Calculated properties

crystal; symmetry; case; method; remark; result
YPSe4; No. 2; at 0.5 GPa; HSE06+D3; -; "longest P bond length in the first coordination shell 2.217 Å; dilatation ΔV/V -3.248 %"
Mg3HgS4; P-43m; -1.5% uniaxial strain along [001]; PET-OMAD-S (machine-learned potential); -; "strain energy 0.400 meV/atom; uniaxial stress (tension positive) -0.367 GPa"
AuNiRuV; No. 47; -; PET-OMat-S (machine-learned potential); -; E_f -0.04 eV atom⁻¹
MgSbO3; No. 148; -; DFT-r2SCAN; doubtful: two programs disagree under PBEsol; total (electronic + ionic) dielectric constant 35.6
GaRhPdTi; No. 119; -; DFT-HSE06; -; E_f -0.97 eV atom⁻¹
MgZnO2; P4/nmm; -1.5% uniaxial strain along [100]; PET-OMAD-S (machine-learned potential); -; "direction-averaged lattice contribution to the thermal conductivity at 300 K 10.46 W/m·K; lattice thermal conductivity κ⊥ (normal to c) at 300 K 11.28 W/m·K; lattice thermal conductivity κL along c at 300 K 8.811 W/m·K; isotopically pure lattice thermal conductivity κ_pure at 300 K, averaged over x, y and z 10.69 W/m·K"
BaGe2Sn3; No. 191; -; DFT-PBEsol; without LO-TO splitting; highest Γ-point phonon frequency 134 cm^-1
AlZnY2; No. 123; -; DFT-HSE06; -; "near-Fermi-level density of states (DOS, window half-width ≈ 0.2 eV) 0.454 states/eV per atom; ⟨vF⟩ 4.855 10⁵ m/s; GH 45.31 GPa; isotropic Young's modulus in the Voigt–Reuss–Hill (VRH) scheme 110.0 GPa; elastic stiffness c11 97.83 GPa; elastic stiffness c12 44.39 GPa"